- a-InGaZnO4 obtained at a quenching rate of 270 K ps⁻¹, O atom (bonded to 2 Ga and 1 Zn; 2.99 Å from the defect) at an O vacancy holding one H (charge -1; as H on metal; the missing O was bonded to 1 In and 3 Zn; nearest metals In at 1.6 Å, In at 1.8 Å, Zn at 2.0 Å, Zn at 3.6 Å and In at 3.9 Å): HSE06 on r2SCAN geometries (remark: such values missed their lab check; a learned potential made the glass; metals trap two of the electrons, and in HSE06 such forms are almost never as stable as charge +1; includes a lasting rearrangement of the glass) ¹⁷O quadrupole coupling C_Q (eQV_zz/h) -3.21 MHz